Simulation summary

compound	functional	remark	ΔEel for the reaction [eV]	Gibbs free energy of reaction at 200 °C and 1 bar partial pressure of each gas [eV]	Gibbs free energy of reaction at 300 °C and 1 bar partial pressure of each gas [eV]	Gibbs free energy of reaction at 400 °C and 1 bar partial pressure of each gas [eV]
the reaction WOF4(g) + 2/3 CH3CH2OH(g) → W(s) + 1/3 CO2(g) + CO(g) + 4 HF(g)	RPBE//rev-vdW-DF2	this method missed its lab check, putting depositions too far uphill	4.18	1.58	1.08	0.58